Calculated properties

In4GeP4F25Br [P1, no. 1], gap: G0W0
functional: G0W0@r2SCAN
minimum vertical gap from one-shot GW before the excitonic correction: 7.63 eV

ScCsP2Se6 [P312, no. 149], gap: G0W0
functional: G0W0@r2SCAN
minimum vertical gap from one-shot GW before the excitonic correction: 3.86 eV

NbHfBa2O5N [P4mm, no. 99], gap: G0W0
functional: G0W0@r2SCAN
minimum vertical gap from one-shot GW before the excitonic correction: 3.26 eV

Nb4MgNa2O8 [R-3m, no. 166], gap: G0W0
functional: G0W0@r2SCAN
minimum vertical gap from one-shot GW before the excitonic correction: 2.57 eV

Mg2GeS4 [Pnma, no. 62], gap: G0W0
functional: G0W0@r2SCAN
minimum vertical gap from one-shot GW before the excitonic correction: 4.34 eV

CaMgO4 [R-3, no. 148], gap: G0W0
functional: G0W0@r2SCAN
minimum vertical gap from one-shot GW before the excitonic correction: 6.97 eV

ScMgNaTeSe2 [R3m, no. 160], gap: G0W0
functional: G0W0@r2SCAN
minimum vertical gap from one-shot GW before the excitonic correction: 2.89 eV

LiSbO2 [P21/c, no. 14], gap: G0W0
functional: G0W0@r2SCAN
minimum vertical gap from one-shot GW before the excitonic correction: 5.25 eV

In2P3Cl3F12 [R3, no. 146], gap: G0W0
functional: G0W0@r2SCAN
minimum vertical gap from one-shot GW before the excitonic correction: 7.74 eV

AlGaH4S2BrCl5 [P1, no. 1], gap: G0W0
functional: G0W0@r2SCAN
minimum vertical gap from one-shot GW before the excitonic correction: 7.05 eV

Nb4MgLi2O8 [R-3m, no. 166], gap: G0W0
functional: G0W0@r2SCAN
minimum vertical gap from one-shot GW before the excitonic correction: 2.57 eV

double perovskite neodymium magnesium titanate
functional: G0W0@r2SCAN
remark: 4f levels left out
minimum vertical gap from one-shot GW before the excitonic correction: 5.68 eV

thoreaulite (Ta2SnO6), gap: G0W0
functional: G0W0@r2SCAN
minimum vertical gap from one-shot GW before the excitonic correction: 3.72 eV

NaPTeO5 [P-1, no. 2]
functional: G0W0@r2SCAN
minimum vertical gap from one-shot GW before the excitonic correction: 6.20 eV